First-principles data

r2SCAN run on W16O47(O2) in P1 finished: enthalpy of formation = -2.25 eV per atom
r²SCAN+U run on titanium niobium oxide (001) surface in C2/m, #12, on: cation finished: E_ads(H₂O) on a metal or metalloid ion = -0.63 eV, E_ads(NH₃) on a metal or metalloid ion = -0.83 eV, relative energy of adsorption ΔE_ad(H₂O) − ΔE_ad(NH₃) at a surface metal or metalloid ion = 0.20 eV
r2SCAN run on MgRh2IrGaGe in Pnma, (010) surface finished: vacuum work function = 4.62 eV
r²SCAN+U run on NiMo₂O₇ in P2₁, #4 finished: crystallographic density D_x = 3.64 g/cm^3, energy relative to the most stable decomposition products = 53 meV atom⁻¹